Simulation summary

G₀W₀@r2SCAN gives brownmillerite dicalcium aluminate a calculated least direct gap by G0W0 with spin-orbit coupling of 6.43 eV and a calculated excess of the least direct gap over the band gap by G0W0 with spin-orbit coupling of 0.00 eV. r2SCAN meta-GGA gives monoclinic BiLiBr<sub>4</sub> in P2/c, monoclinic a net magnetic moment of 0.00 μB/atom. r2SCAN meta-GGA gives the (001) orthorhombic Ni<sub>2</sub>W surface in Immm, orthorhombic (no spin) a work function of 5.21 eV. r2SCAN meta-GGA predicts that Al2S3 in R-3c has a density of 2.90 g/cm³, an energy above competing phases of 37 meV/atom and a cohesive energy of 4.41 eV/atom. As measured, it has a density of 2.36 g/cm³ (γ). As measured, Al2S3 (P61) has a cohesive energy of 4.59 eV per atom (heats of formation). r2SCAN+rVV10 gives tetragonal AgTcSc<sub>2</sub> in P4/mmm, tetragonal a density of 6.78 g/cm³, an energy above competing phases of -2 meV/atom, a cohesive energy of 4.86 eV/atom and a states at Fermi level of 0.58 per eV per atom. r2SCAN+rVV10 gives orthorhombic Zr<sub>2</sub>HfN in C222<sub>1</sub>, orthorhombic (remark: 55% if the elements aren't told apart) a share of the equilibrium shape on its main form of face of 37 %. r2SCAN meta-GGA predicts that MoRu6In5 in Cmmm has a volume of 16.1 Å³/atom. r2SCAN meta-GGA gives triclinic FeY<sub>16</sub>Se<sub>15</sub>S<sub>16</sub> in P1, triclinic a volume of 24.0 Å³/atom. revTPSS predicts that rhombohedral ZrHfN<sub>2</sub> in R-3m, rhombohedral has a volume of 11.8 Å³/atom. r2SCAN+U gives rhombohedral CaMnC<sub>2</sub>O<sub>6</sub> in R-3, rhombohedral a formation energy of -2.19 eV/atom. r2SCAN+rVV10 predicts that triclinic SnCsTeSe<sub>2</sub> in P-1, triclinic has a formation energy of -0.76 eV/atom. r2SCAN meta-GGA gives NaPO3 in P-1 a density of 2.69 g/cm³, an energy above competing phases of -71 meV/atom and a cohesive energy of 5.00 eV/atom. As measured, NaPO3 (amorphous) has a density of 2.476 g/cm³. r2SCAN meta-GGA predicts that the (100) surface of YScO3 in Pnma has a surface energy of 1.43 J/m2. the study of adsorption in HSE06 (starting from r2SCAN's structures) gives the (001) surface of Zn3Ta2O8 in C2/c (slab: large) an adsorption energy of OH by HSE06 of 1.83 eV. HSE06 hybrid DFT predicts that tetragonal Al<sub>2</sub>SeO<sub>6</sub> in P4<sub>2</sub>/mnm, tetragonal has a calculated band gap of 3.77 eV. RPA on RPBE's orbitals, for r2SCAN+rVV10's lowest face gives Cu (copper) a surface energy by the RPA of 1.81 J/m². r2SCAN meta-GGA gives the (-311) triclinic Ge<sub>15</sub>TcTe<sub>8</sub>Se<sub>8</sub> surface in P1, triclinic a surface energy of 0.19 J/m2. r2SCAN+rVV10 predicts that monoclinic Mg<sub>2</sub>Ca<sub>2</sub>P<sub>3</sub> in C2/m, monoclinic has a formation energy of -1.14 eV/atom. r2SCAN meta-GGA gives the (10-12) C14 Laves phase Au<sub>2</sub>K surface in P6<sub>3</sub>/mmc, hexagonal a surface energy of 0.40 J/m2. r2SCAN meta-GGA gives orthorhombic PbPd<sub>4</sub>Sb<sub>3</sub> in Imm2, orthorhombic a density of 9.89 g/cm³, an energy above competing phases of -13 meV/atom, a cohesive energy of 3.77 eV/atom and a states at Fermi level of 0.36 per eV per atom. DD-r2SCANH with spin-orbit coupling gives tetragonal GaZn<sub>2</sub>AgSe<sub>4</sub> in I-42m, tetragonal an excess of the least direct gap over the band gap by DD-r2SCANH of 0.00 eV. the Bethe-Salpeter equation (on r2SCAN's bands) gives orthorhombic Ti<sub>24</sub>Zn<sub>11</sub>PbO<sub>60</sub> in Imm2, orthorhombic (gap: HSE06) a binding energy of the lowest singlet exciton by the Bethe-Salpeter equation of 0.874 eV and a height of the lowest singlet exciton above the lowest triplet of 78.0 meV. the study of adsorption in HSE06 (starting from r2SCAN's structures) predicts that the (10-10) surface of CaRh3B2 in P6/mmm has an adsorption energy of CO by HSE06 of -2.279 eV. r2SCAN meta-GGA predicts that Hf2CoPd in C2/m has a formation energy of -0.53 eV/atom.